formula; system; functional; remark; smallest-magnitude principal value of the ⁶⁹Ga hyperfine tensor [MHz]; ⁶⁹Ga principal hyperfine coupling constant (second largest in magnitude) [MHz]; ⁶⁹Ga A-tensor eigenvalue of largest magnitude [MHz]
hexagonal gallium mononitride; Co_{Ga}, charge 0, spin 2, about Cs symmetry, nucleus: Ga with 4 N at 1.94 to 1.96 Å, 3.16 Å from the atom with the most spin; HSE06; the isotropic part lacks core polarization; 3.83; 4.71; 8.46